crystal; case; functional; net unpaired spin on all magnesium atoms combined [electrons]; net unpaired spin on all nickel atoms combined [electrons]; net unpaired spin on all oxygen atoms combined [electrons]
MgO (magnesia); Ni(Mg), charge +1, spin 1/2, about D4h symmetry; DD-PBE0 on HSE06 geometries; 0.01; 1.00; -0.01